Simulation summary

* CdCl2, sheet, +3% uniaxial strain in its plane, at right angles to a shortest lattice vector, other dimensions held: DFT (LDA) electron affinity 4.39 eV
* trigonal AgSbSeTe in P3m1, (0001) biaxial strain, ε = -1%: MACE-MPA-0 (machine-learned potential) (remark: without LO-TO splitting) highest zone-center phonon frequency 141 cm-1
* rhombohedral CrFeCu4Ge2 in R-3m: PET-OMat-S (machine-learned potential) formation energy 0.19 eV/atom
* rhombohedral BaFe2NbO6 in R3: LDA+U largest spin moment on one atom 4.043 μB
* monoclinic Pt3IrGe2Si2 in Pm: PET-OMat-S (machine-learned potential) (remark: without LO-TO splitting) highest zone-center phonon frequency 385 cm-1
* cubic Sr2YSbO6 in Fm-3m: HSE06@PBE calculated band gap 5.52 eV
* CoNi3Si8 in R-3m: PET-MAD-S 1.6 (machine-learned potential) volume 12.7 Å³/atom
* orthorhombic Mg3ZnO4 in Cmmm: HSE06@PBE calculated smallest direct gap 5.357 eV